We ran r²SCAN on N on O's site next to P on Si's site in HfSiO4 [I41/amd] (in its lowest form at each charge) (remark: not checked against measurements) and found that its relaxation volume (charge +1, Fermi level at the valence band top) is 0.3 Å³ and its relaxation volume (charge +1, Fermi level at the conduction band bottom) is 4.3 Å³.
We ran HSE on Ge_{i} in zinc-blende ZnS (in the lowest-energy configuration along its migration path) (remark: a rival form or path lies close; not checked against measurements) and found that its relaxation volume (charge 0) is 32.1 Å³.
When Ti_{Y} in cubic Y2O3 (charge-state-specific ground-state geometry) is calculated with r²SCAN (remark: not checked against measurements), the relaxation volume (charge 0) is -10.8 Å³.
When Br_{i} in Pd [Fm-3m, cubic] (lowest-energy site, Br coordinated by 6 Pd) is calculated with r²SCAN (remark: run without spin, though r2SCAN would give the crystal moments; rough, from a coarse k-mesh), the relaxation volume is 30.0 Å³.
When Mg_{Al}-C_{N} in aluminum nitride AlN (charge-state-specific ground-state geometry) is calculated with DD-r2SCAN (remark: the spin is unsure; not checked against measurements), the relaxation volume (charge 0) is 8.7 Å³, the slope of the formation energy with tensile biaxial strain in the (001) plane (charge 0) is -246 meV/%, the slope of the formation energy with tensile strain under uniaxial stress along [100] (charge 0, minimum over orientations) is -111 meV/% and the slope of the formation energy with tensile strain under uniaxial stress along [100] (charge 0, maximum over orientations) is -42 meV/%.
When V_{Ga}-Sn_{In} in CuAu-I ordered InGaAs2 [P-4m2, tetragonal] (alloy with ordered site occupancies, energetically preferred defect structure taken separately for each charge) is calculated with DD-r2SCAN (remark: not checked against measurements), the relaxation volume (charge -2, Fermi level at the valence band top) is -13.6 Å³, the relaxation volume (charge -2, Fermi level at the conduction band bottom) is -45.5 Å³, the slope of the formation energy with tensile biaxial strain in the (001) plane (charge -2, Fermi level at the valence band top) is 91 meV/%, the slope of the formation energy with tensile strain under uniaxial stress along [100] of the tetragonal cell (charge -2, Fermi level at the valence band top, minimum over orientations) is 43 meV/% and the slope of the formation energy with tensile strain under uniaxial stress along [100] of the tetragonal cell (charge -2, Fermi level at the valence band top, maximum over orientations) is 46 meV/%.
We ran r²SCAN on Sr_{La}-F_{O} in rhombohedral LaAlO3 [R-3c, rhombohedral] (charge-state-specific ground-state geometry) (remark: rough, as the host's stress is far from linear; depends on the cell's size; not checked against measurements) and found that its relaxation volume (charge 0) is 0.4 Å³, its slope of the formation energy with tensile biaxial strain in the (001) plane (charge 0) is 132 meV/%, its slope of the formation energy with tensile strain under uniaxial stress along [100] (charge 0, minimum over orientations) is 28 meV/% and its slope of the formation energy with tensile strain under uniaxial stress along [100] (charge 0, maximum over orientations) is 33 meV/%.
We ran r²SCAN on Ti_{Hf}-Ca_{Hf} in monoclinic HfO2 (charge-state-specific ground-state geometry) (remark: the pair may not be bound; not checked against measurements) and found that its relaxation volume (charge -3, Fermi level at the valence band top) is 10.6 Å³ and its relaxation volume (charge -3, Fermi level at the conduction band bottom) is 8.0 Å³.
When Si on Ga's site next to a vacancy of Ga in wurtzite GaN [P63mc] (in its lowest form at each charge) is calculated with HSE (remark: not checked against measurements), the relaxation volume (charge -2, Fermi level at the valence band top) is -2.2 Å³, the relaxation volume (charge -2, Fermi level at the conduction band bottom) is -14.4 Å³, the slope of the formation energy with tensile biaxial strain in the (001) plane (charge -2, Fermi level at the valence band top) is 51 meV/%, the slope of the formation energy with tensile strain under uniaxial stress along [100] (charge -2, Fermi level at the valence band top, minimum over orientations) is -8 meV/% and the slope of the formation energy with tensile strain under uniaxial stress along [100] (charge -2, Fermi level at the valence band top, maximum over orientations) is 31 meV/%.
When N_{O}-Hf_{La} in hexagonal La2O3 [P-3m1, trigonal] (charge-state-specific ground-state geometry) is calculated with HSE (remark: not checked against measurements), the relaxation volume (charge 0) is -1.9 Å³, the slope of the formation energy with tensile biaxial strain in the (001) plane (charge 0) is 84 meV/% and the slope of the formation energy with tensile strain under uniaxial stress along [100] (charge 0) is 14 meV/%.
When Cd on Ga's site next to interstitial H in zinc-blende GaP [F-43m] (in its lowest form at each charge) is calculated with HSE (remark: the pair may not be bound; not checked against measurements), the relaxation volume (charge -2, Fermi level at the valence band top) is 12.5 Å³, the relaxation volume (charge -2, Fermi level at the conduction band bottom) is 18.8 Å³, the slope of the formation energy with tensile biaxial strain in the (001) plane (charge -2, Fermi level at the valence band top, minimum over orientations) is -80 meV/%, the slope of the formation energy with tensile biaxial strain in the (001) plane (charge -2, Fermi level at the valence band top, maximum over orientations) is -77 meV/%, the slope of the formation energy with tensile strain under uniaxial stress along [110] (charge -2, Fermi level at the valence band top, minimum over orientations) is -46 meV/% and the slope of the formation energy with tensile strain under uniaxial stress along [110] (charge -2, Fermi level at the valence band top, maximum over orientations) is -31 meV/%.
We ran HSEsol on Mg_{Al}-F_{O} in theta-Al2O3 (charge-state-specific ground-state geometry) (remark: not checked against measurements) and found that its relaxation volume (charge -2, Fermi level at the valence band top) is 9.7 Å³, its relaxation volume (charge -2, Fermi level at the conduction band bottom) is -4.7 Å³, its slope of the formation energy with tensile biaxial strain in the (001) plane (charge -2, Fermi level at the valence band top) is -121 meV/% and its slope of the formation energy with tensile strain under uniaxial stress along [100] (charge -2, Fermi level at the valence band top) is -19 meV/%.
We ran DD-r2SCAN on V_{O}-Sc_{Zr} in m-ZrO2 (charge-state-specific ground-state geometry) (remark: not checked against measurements) and found that its relaxation volume (charge +1, Fermi level at the valence band top) is -1.6 Å³, its relaxation volume (charge +1, Fermi level at the conduction band bottom) is -1.3 Å³, its slope of the formation energy with tensile biaxial strain in the (001) plane (charge +1, Fermi level at the valence band top) is 42 meV/% and its slope of the formation energy with tensile strain under uniaxial stress along [100] (charge +1, Fermi level at the valence band top) is 20 meV/%.
We ran DD-r2SCAN on In on Sn's site next to Sb on Sn's site in rutile SnO2 [P42/mnm] (in its lowest form at each charge) (remark: not checked against measurements) and found that its relaxation volume (charge 0) is 1.1 Å³, its slope of the formation energy with tensile biaxial strain in the (001) plane (charge 0) is -13 meV/% and its slope of the formation energy with tensile strain under uniaxial stress along [100] (charge 0) is -3 meV/%.
When S_{Ge}-As_{Ge} in Ge (charge-state-specific ground-state geometry) is calculated with r²SCAN, the relaxation volume (charge +1, Fermi level at the valence band top) is 5.2 Å³, the relaxation volume (charge +1, Fermi level at the conduction band bottom) is 12.7 Å³, the slope of the formation energy with tensile biaxial strain in the (001) plane (charge +1, Fermi level at the valence band top) is -31 meV/%, the slope of the formation energy with tensile strain under uniaxial stress along [110] (charge +1, Fermi level at the valence band top, minimum over orientations) is -63 meV/% and the slope of the formation energy with tensile strain under uniaxial stress along [110] (charge +1, Fermi level at the valence band top, maximum over orientations) is 33 meV/%.
We ran HSE on V_{F}-Y_{Ca} in calcium fluoride CaF2 [Fm-3m, cubic] (charge-state-specific ground-state geometry) (remark: not checked against measurements) and found that its relaxation volume (charge +1, Fermi level at the valence band top) is 0.1 Å³ and its relaxation volume (charge +1, Fermi level at the conduction band bottom) is 12.3 Å³.
When S_{C}-B_{C} in 4H-SiC (charge-state-specific ground-state geometry) is calculated with DD-r2SCAN (remark: not checked against measurements), the relaxation volume (charge 0) is 15.0 Å³, the slope of the formation energy with tensile biaxial strain in the (001) plane (charge 0) is -414 meV/%, the slope of the formation energy with tensile strain under uniaxial stress along [100] (charge 0, minimum over orientations) is -169 meV/% and the slope of the formation energy with tensile strain under uniaxial stress along [100] (charge 0, maximum over orientations) is -157 meV/%.
We ran GGA-PBEsol on Ar_{i} in alpha-quartz GeO2 [P3121, trigonal] (in the lowest-energy configuration along its migration path) (remark: not checked against measurements) and found that its relaxation volume (charge 0) is 38.7 Å³.
When Fe_{Ga} in gallium arsenide GaAs (charge-state-specific ground-state geometry) is calculated with HSE, the relaxation volume (charge 0) is -0.1 Å³, the slope of the formation energy with tensile biaxial strain in the (001) plane (charge 0) is 1 meV/% and the slope of the formation energy with tensile strain under uniaxial stress along [110] (charge 0) is 0 meV/%.
We ran r²SCAN on Te_{Si}-Bi_{Si} in Si (charge-state-specific ground-state geometry) (remark: the pair may not be bound) and found that its relaxation volume (charge +3, Fermi level at the valence band top) is 29.9 Å³, its relaxation volume (charge +3, Fermi level at the conduction band bottom) is 21.4 Å³, its slope of the formation energy with tensile biaxial strain in the (001) plane (charge +3, Fermi level at the valence band top) is -229 meV/%, its slope of the formation energy with tensile strain under uniaxial stress along [110] (charge +3, Fermi level at the valence band top, minimum over orientations) is -115 meV/% and its slope of the formation energy with tensile strain under uniaxial stress along [110] (charge +3, Fermi level at the valence band top, maximum over orientations) is -100 meV/%.
We ran DD-r2SCAN on W_{Hf}-Al_{Zr} in hafnium zirconium oxide HfZrO4 [Pc, monoclinic] (alloy with ordered site occupancies, energetically preferred defect structure taken separately for each charge) (remark: not checked against measurements) and found that its relaxation volume (charge +1, Fermi level at the valence band top) is -8.1 Å³, its relaxation volume (charge +1, Fermi level at the conduction band bottom) is -5.9 Å³, its slope of the formation energy with tensile biaxial strain in the (001) plane (charge +1, Fermi level at the valence band top) is 145 meV/% and its slope of the formation energy with tensile strain under uniaxial stress along [100] (charge +1, Fermi level at the valence band top) is -42 meV/%.
When F_{O}-B_{Be} in wurtzite BeO (charge-state-specific ground-state geometry) is calculated with r²SCAN (remark: not checked against measurements), the relaxation volume (charge 0) is 5.3 Å³, the slope of the formation energy with tensile biaxial strain in the (001) plane (charge 0) is -133 meV/%, the slope of the formation energy with tensile strain under uniaxial stress along [100] (charge 0, minimum over orientations) is -131 meV/% and the slope of the formation energy with tensile strain under uniaxial stress along [100] (charge 0, maximum over orientations) is 45 meV/%.
When Si_{In}-N_{O} in bixbyite In2O3 (charge-state-specific ground-state geometry) is calculated with HSE (remark: an unsure charge correction; not checked against measurements), the relaxation volume (charge +4, Fermi level at the valence band top) is 10.3 Å³ and the relaxation volume (charge +4, Fermi level at the conduction band bottom) is 34.1 Å³.
When H_{i}-Se_{P} in indium phosphide InP (charge-state-specific ground-state geometry) is calculated with DD-r2SCAN (remark: the pair may not be bound), the relaxation volume (charge +2, Fermi level at the valence band top) is 23.4 Å³, the relaxation volume (charge +2, Fermi level at the conduction band bottom) is 51.5 Å³, the slope of the formation energy with tensile biaxial strain in the (001) plane (charge +2, Fermi level at the valence band top, minimum over orientations) is -99 meV/%, the slope of the formation energy with tensile biaxial strain in the (001) plane (charge +2, Fermi level at the valence band top, maximum over orientations) is -87 meV/%, the slope of the formation energy with tensile strain under uniaxial stress along [110] (charge +2, Fermi level at the valence band top, minimum over orientations) is -60 meV/% and the slope of the formation energy with tensile strain under uniaxial stress along [110] (charge +2, Fermi level at the valence band top, maximum over orientations) is -38 meV/%.